Computed values

* aqueous-phase [Zr(C6H8N3O2)(OH)3], distorted octahedral, singlet, ligand bound by 1 amine N, 1 carboxyl O and 1 ring N, protonated at ring N; ligand, in any protonation state: L-histidinate: ωB97M-V/SMD//B3LYP-D4 with no outer waters IAO charge on Zr 1.67 e, intrinsic atomic orbital charge on the L-histidinate ligand -0.28 e, mean IAO partial charge on the OH ligands -0.46 e, IAO partial charge of the most positively charged hydrogen atom 0.398 e